DFT results

gallium nitride, substitutional K impurity at the Ga site (K_Ga), charge +1, spin 3/2, about Cs symmetry, nucleus: Ga with 4 N at 1.92 to 1.96 Å, 1.96 Å from the atom with the most spin, mean of 2 alike by HSE06 (remark: a state with opposed spins is lower; the ground state is unsure; the isotropic part lacks core polarization) -> A_iso(⁶⁹Ga) -27.5 MHz, dipolar hyperfine coupling T(⁶⁹Ga) (A∥ = A_iso + 2T) 0.83 MHz